HfZrNbN3 (Imm2), on the lattice of HfTiNbN3; DFT (r2SCAN); mean density of states in a window of roughly ±0.2 eV centred on EF 0.293 states/eV per atom